{"formula": "Yb(100) contact on SrHCl(001)", "xc": "r²SCAN+rVV10 with HSE06 band edges", "remark": "this method failed a lab check: a barrier's change between two metals on one substrate", "Schottky barrier to the conduction band [eV]": 0.386, "Schottky barrier to the valence band [eV]": 4.66}
{"formula": "I41/amd Sn(110) on P213 PdGa(110), fit 3", "xc": "r²SCAN+rVV10", "work of separation [J m⁻²]": 2.06, "shortest interatomic distance across the interface [Å]": 2.64, "Φ(film) − Φ(substrate) [eV]": -0.0488}
{"formula": "Y3TaO7(100) on an InP(110) substrate", "xc": "r²SCAN+rVV10", "work of separation [J m⁻²]": 0.954, "shortest interatomic distance across the interface [Å]": 2.18, "interface dipole potential [eV]": -1.92}
{"formula": "ZrSi2(010) on a SrGd2O4(001) substrate", "xc": "r²SCAN+rVV10", "shortest interatomic distance across the interface [Å]": 1.69, "interface dipole potential [eV]": 2.29}
{"formula": "Rh(001) on ZrO2(001) (baddeleyite structure)", "xc": "r²SCAN+rVV10", "interfacial distance [Å]": 1.55}
{"formula": "Fm-3m Al(100) on Pm-3m BaSnO3(100)", "xc": "r²SCAN+rVV10", "remark": "this method failed a lab check: work of separation", "work of separation [J m⁻²]": 2.24}
{"formula": "I41/amd BaCu2O2(112) on Fd-3m Si(111)", "xc": "r²SCAN+rVV10", "work of separation [J m⁻²]": 2.84, "shortest interatomic distance across the interface [Å]": 1.67, "interface dipole potential [eV]": -1.27}
{"formula": "NbNi on top of amorphous SiO2", "xc": "r2SCAN", "remark": "a learned potential made the glass", "effective gate work function φ_m,eff [eV]": 4.10, "Φ_m,vac (separated metal slab) [eV]": 4.20, "unrelaxed W_ad [J m⁻²]": 1.50}
{"formula": "SiO2(100) [P41212] on a SnS(100) substrate", "xc": "r²SCAN+rVV10 with HSE06 band edges", "valence band offset E_v(film) − E_v(substrate) [eV]": -3.28, "conduction band offset E_c(film) − E_c(substrate) [eV]": 3.05}
{"formula": "NbAs(101) on an Au(111) substrate, lattice match 2", "xc": "r²SCAN+rVV10", "work of separation [J m⁻²]": 2.19, "shortest interatomic distance across the interface [Å]": 2.47, "Φ(film) − Φ(substrate) [eV]": -0.928}
{"formula": "Cu on AlAs(110)", "xc": "r2SCAN", "interfacial energy σ [J m⁻²]": 1.19}
{"formula": "ZnSe(110) on a ThO2(110) substrate", "xc": "r²SCAN+rVV10 with HSE06 band edges", "valence band offset E_v(film) − E_v(substrate) [eV]": 2.39, "conduction band offset E_c(film) − E_c(substrate) [eV]": -1.30}